Calculated properties

| compound | symmetry | system | method | remark | result |
|---|---|---|---|---|---|
| monoclinic ZrO2 | P21/c | N on O's site next to Sr on Zr's site, charge +2, spin 1/2, on the O site with 3 Zr at a mean 2.09 Å, about C1 symmetry, nucleus: O with 1 N at 1.34 Å and 3 Zr at 2.29 to 2.61 Å, 1.34 Å from the atom with the most spin | r2SCAN on HSE06 geometries | - | eQV_zz/h at the ¹⁷O nucleus -11.3 MHz; Voronoi spin population of the atom 0.177 electrons |
| monoclinic HfO2 | P21/c | Lu on Hf's site next to Nb on Hf's site, charge +1, spin 1/2, about C1 symmetry, nucleus: O with 1 Nb at 1.89 Å, 1 Hf at 2.21 Å and 1 Lu at 2.21 Å, 2.85 Å from the atom with the most spin | r2SCAN on HSE06 geometries | - | eQV_zz/h at the ¹⁷O nucleus -0.75 MHz; Voronoi spin population of the atom 0.032 electrons |
| β-Ga2O3 | C2/m | C on O's site next to Fe on Ga's site, charge +3, spin 2, on the Ga site with 6 O at a mean 2.00 Å and the O site with 3 Ga at a mean 1.87 Å, about Cs symmetry, nucleus: O with 1 C at 1.29 Å and 1 Ga at 1.96 Å, 2.71 Å from the atom with the most spin, mean of 2 alike | r2SCAN on HSE06 geometries | the sign means little, as η is near 1 | eQV_zz/h at the ¹⁷O nucleus -7.66 MHz |
| rutile GeO2 | - | Zn atom occupying a Ge lattice site (ZnGe), charge -1, spin 1/2, about D2h symmetry, nucleus: O with 3 Ge at 1.87 to 1.91 Å, 4.43 Å from the atom with the most spin, mean of 8 alike | r2SCAN on HSE06 geometries | - | eQV_zz/h at the ¹⁷O nucleus 7.63 MHz; Voronoi spin population of the atom 0.017 electrons |
| alpha-Al2O3 | #167 | Ca–N complex (CaAl–NO), charge -1, spin 1/2, about C1 symmetry, nucleus: O with 3 Al at 1.81 to 1.93 Å and 1 Ca at 2.29 Å, 2.72 Å from the atom with the most spin | r2SCAN on HSE06 geometries | - | eQV_zz/h at the ¹⁷O nucleus 3.20 MHz; Voronoi spin population of the atom 0.012 electrons |
| cubic Y2O3 | Ia-3 | Ge on Y's site next to Ge on Y's site, charge +1, spin 1/2, on the Y site with 6 O at a mean 2.28 Å and the Y site with 6 O at a mean 2.28 Å, about C1 symmetry, nucleus: O with 1 Ge at 1.82 Å and 2 Y at 2.26 to 2.32 Å, 1.82 Å from the atom with the most spin | r2SCAN on HSE06 geometries | this charge is never the stable one | eQV_zz/h at the ¹⁷O nucleus -5.28 MHz; Voronoi spin population of the atom 0.092 electrons |
| ordered Hf0.5Zr0.5O2 | #7 | Sc–H complex (Sc_{Hf}–H_{i}), polar orthorhombic phase, Hf and Zr in alternate (001) planes, charge -1, spin 1/2, about C1 symmetry, nucleus: O with 2 Hf at 2.11 to 2.27 Å and 2 Zr at 2.14 to 2.23 Å, 2.23 Å from the atom with the most spin | HSE | this charge is never the stable one; the sign means little, as η is near 1 | eQV_zz/h at the ¹⁷O nucleus -1.15 MHz; EFG asymmetry parameter η 0.98 |
| HfSiO4 | I41/amd | Sb on Hf's site, charge 0, spin 1/2, about D2d symmetry, nucleus: O with 1 Si at 1.63 Å, 1 Sb at 2.15 Å and 1 Hf at 2.23 Å, 2.15 Å from the atom with the most spin, mean of 4 alike | PBEsol on HSE06 geometries | this charge is never the stable one; the sign means little, as η is near 1 | eQV_zz/h at the ¹⁷O nucleus 3.87 MHz |
| cubic MgO | #225 | Hf atom occupying a Mg lattice site (HfMg), charge 0, spin 1, about C2h symmetry, nucleus: O with 6 Mg at 2.07 to 2.11 Å, 4.74 Å from the atom with the most spin, mean of 4 alike | r2SCAN on HSE06 geometries | - | eQV_zz/h at the ¹⁷O nucleus 0.37 MHz; Voronoi spin population of the atom 0.003 electrons |